a-InZnO (In:Zn = 5:1), O atom (bonded to 4 In; 3.33 Å from the defect) at an O vacancy (charge 0; the missing O was bonded to 3 In; nearest metals In at 1.7 Å, In at 1.8 Å, In at 2.1 Å, In at 3.5 Å and In at 3.8 Å) by HSE06 on r²SCAN geometries (remark: such values missed their lab check; a learned potential made the glass; it may ionize in a larger cell) => ¹⁷O QCC (C_Q) -2.56 MHz
rutile germanium(IV) oxide (space group P4₂/mnm), chromium incorporated on the germanium sublattice, charge +1, spin 1/2, about D2h symmetry, nucleus: Cr with 6 O at 1.84 to 1.88 Å, part of the defect and with the most spin by DD-PBE0 on HSE06 geometries (remark: transition-metal guests' couplings missed their lab check; the orbital term is left out, and may be large) => isotropic component of the chromium-53 hyperfine tensor 30.1 MHz, b(⁵³Cr) (hyperfine convention A∥ = a_iso + 2b) 24.9 MHz
Ir (space group Fm-3m), randomly placed F atoms on Ir sites, 12.0 per 100 lattice sites by PBEsol (remark: the lattice partly rebuilt itself on relaxing) => N(EF) 0.91 states/(eV atom)
InAlP₂ (space group P4̄m2), lead incorporated on the indium sublattice by DD-RSH-CAM (remark: this method missed its lab check) => highest stable defect charge state 1 e, minimum stable charge q_min -1 e
3C-SiC (space group F-43m), P on Si's site next to a vacancy of Si, in the lowest form on its migration path by PBEsol (remark: a rival form or path lies close; not checked against measurements) => V_rel (q = 0) -9.8 Å3
GaN(0001) with H background coverage around the reaction site, reaction GeH4(g) + NH2* → NH(GeH3)* + H2(g) (exchange with a surface group; the two bonds swap partners) at a surface Ga atom, H on three top atoms in four, a neighbouring Ga bears H, 1.05 nm² cell by rev-vdW-DF2//r²SCAN+rVV10 (remark: not checked against measurements; the surface rearranged as it relaxed) => activation barrier from an intermediate 1.26 eV, transition-state energy relative to the separated reactants 0.09 eV, reverse barrier relative to an intermediate state 1.07 eV
amorphous 1:3:6 indium-gallium-zinc oxide, O atom (bonded to 2 Ga and 1 Zn; 2.86 Å from the defect) at an O vacancy holding one H (charge +1; as H on metal; the missing O was bonded to 1 Ga and 3 Zn; nearest metals Ga at 1.7 Å, Zn at 2.0 Å, Zn at 2.1 Å, Zn at 2.6 Å and Zn at 3.4 Å) by r²SCAN (remark: not checked against measurements; a learned potential made the glass; without the cell's charged background, about 0.2 eV higher per unit of positive charge; with the core hole its sign may differ) => initial-state ΔBE(O 1s) vs. the O mean in the defect-free film -0.06 eV, ΔEB(O 1s, initial state) with respect to the same site in the defect-free cell 0.09 eV
Si(100)-(2×1), with one H on each dimer atom, band of the umbrella of CH3 bonded to C (4 modes per cell) at the reacting site after the step Si-H* + Ir(acac)3 → Si-Ir(acac)2* + Hacac, 1.2 nm² cell by PBEsol (remark: not checked against measurements; the product may have lower forms) => infrared intensity per cell for polarization perpendicular to the surface 1.5 km/mol
tantalum(III) nitride (space group P6̄2m), osmium incorporated on the tantalum sublattice, the lowest of the inequivalent sites by r²SCAN => Os Bader charge 0.07 e, μ(Os) 0 Bohr magnetons, Ω_rel -0.3 Å3, minimum Os-N distance 2.06 Å, minimum Os-Ta distance 2.46 Å
layered hexagonal (held flat) GaN with Be on 25% of the cation sites and Sn on 25% of the cation sites, stress-free, one quasi-random Ga24Be12Sn12N48 cell by LDA (remark: the same calculation in HSE06 missed its lab check) => calculated E_gap (counting any defect levels) 0.35 eV
polar orthorhombic (Pca21) ZrO2 with Mg on 6.25% of the cation sites and W on 6.25% of the cation sites, stress-free, one quasi-random Zr28Mg2W2O64 cell, uniform polarization reversal with oxygen crossing the cation planes, through Pbcm by HSE06 on r²SCAN+rVV10 geometries (remark: not checked against measurements) => transition-state energy for polarization switching, relative to the initial polar state 147.6 meV per formula unit
cyclo-CH₂CH₂CH₂CHCH adsorbed on Rh(100) by detailed balance with unit sticking on rev-vdW-DF2 (remark: this method missed its lab check on binding energies) => log10 of the desorption rate constant in s⁻¹ at 200 °C 0.5, log10 of the desorption rate constant in s⁻¹ at 300 °C 3.4, log10 of the desorption rate constant in s⁻¹ at 400 °C 5.5
O₂ as a molecular interstitial in an amorphous oxide with cation composition Ga:Zn = 1:2, Fermi level at the conduction band minimum, against O2 gas by r²SCAN (remark: a learned potential made the glass; not checked against measurements, and a related check on crystals missed; without dispersion) => site-to-site standard deviation of the formation energy E_f in the 0 charge state (sites beside voids) 0.27 eV, site-to-site standard deviation of the formation energy E_f in the -1 charge state (sites beside voids) 0.33 eV, site-to-site standard deviation of the formation energy E_f in the -2 charge state (sites beside voids) 0.34 eV
A-type lanthanum sesquioxide, carbon incorporated on the lanthanum sublattice, net spin 1 μB at charge -4 and 0 μB at charge -5 by HSE06 + one-dimensional multiphonon theory (remark: the same atoms are lower as another defect; an unsure charge correction; the repulsion is overstated; such values missed their lab check badly, and real capture can be far faster) => direct multiphonon-emission cross section for conduction-band electron capture at 300 K, q = -4 6.5e-19 cm², direct multiphonon-emission cross section for conduction-band electron capture at 150 K, q = -4 3.5e-20 cm², direct multiphonon-emission cross section for conduction-band electron capture at 450 K, q = -4 2.4e-18 cm², electron capture coefficient Cn at 300 K by direct multiphonon capture, initial charge state -4 7.4e-12 cm³/s, apparent activation energy for thermally activated electron capture, from σn(T) near 300 K, capture at charge -4 0.09 eV
H-free amorphous silicon oxycarbide with 9 at.% C (Si₄₂C₁₀O₆₄ model), reaction Si-C + HCl → Si-Cl + H-C of one molecule with one Si-C bond, at one 1.89 Å bond picked as typical, with the attacked Si bonded to 2 O and 2 C, and the leaving C to 4 Si at angles of 82°, 112° and 120° to the bond by r²SCAN+rVV10 (remark: this method missed its lab check on reaction energies; the glass is a bond-switching model) => ΔG_rxn (25 °C, each gas at 1 bar) 1.63 eV, ΔG_rxn (400 °C, each gas at 1 bar) 2.25 eV, ΔG_rxn (900 °C, each gas at 1 bar) 3.05 eV
reaction NiCp2(g) + 25 O3(g) → Ni(s) + 10 CO2(g) + 25 O2(g) + 5 H2O(g) by ωB97M-V with measured sublimation enthalpies (remark: this method missed its lab check) => 298 K reaction enthalpy -102.96 eV